Calculated properties

Q: What does PBE give for the monoclinic ordered Hf₀.₅Zr₀.₅O₂ (010) surface (Pc) (15.9 Å film)?
A: The calculated E_g (direct) is 3.793 eV.

Q: What does HSE06@PBE give for the (100) surface of AlGaN2 (Pca21) (8.2 Å film)?
A: The calculated E_g (direct) is 3.345 eV.

Task: estimate the HSE06@PBE result for a sheet of PbSnO2 (P4mm) (2 layers).
Answer: calculated E_g (direct) 2.077 eV

Task: estimate the HSE06 result for the trigonal ordered Hg₀.₅Zn₀.₅S₀.₅Se₀.₅ (112̄0) surface (P3m1) (8.0 Å film).
Answer: calculated E_g (direct) 2.198 eV